Compound; Space group; Method; Computed minimum direct energy gap [eV]
hexagonal Al3Si3O3N5; P-6, No. 174; r2SCAN meta-GGA; 2.59
monoclinic PaCl3F2; C2/m, No. 12; HSE06 hybrid DFT; 4.15